With harmonic transition-state theory on r2SCAN+rVV10//rev-vdW-DF2, we obtain for the reaction NiCp(NO)* + O* → Ni(NO)* + cyclo[CH(O)CHCHCHCH]* on Ni(111) (remark: the same calculation in rev-vdW-DF2 missed its lab check on barriers; a ligand is bound by another atom than usual; the barrier may be too low, as DFT didn't follow the whole path; only an estimate, as no saddle converged) a lg(k_rev/s⁻¹) at 300 °C, site-normalised, unit coverages of 4.3.
Calculations on Li on Zn's site next to a vacancy of Zn in wurtzite ZnO (P63mc) (charge -1, spin 1, about C1 symmetry, nucleus: Zn with 4 O at 1.93 to 2.01 Å, 3.97 Å from the atom with the most spin) with hybrid DFT (HSE06) (remark: the isotropic part lacks core polarization) yield an isotropic part of the zinc-67 hyperfine coupling of -8.94 MHz and a ⁶⁷Zn dipolar hyperfine coupling T (A∥ = a_iso + 2T) of 1.06 MHz.